Calculated properties

Formula & Space group & Functional & Average lattice thermal conductivity at 300 K [W m⁻¹ K⁻¹] & Phonon thermal conductivity perpendicular to the c-axis at 300 K [W m⁻¹ K⁻¹] & Average lattice thermal conductivity of the isotopically pure crystal at 300 K [W m⁻¹ K⁻¹] \\
\hline
rhombohedral Cd3Mg2Te5 & R3m, No. 160 & PET-MAD-S 1.6+D3(BJ) (machine-learned potential) & 4.060 & 4.433 & 4.141 \\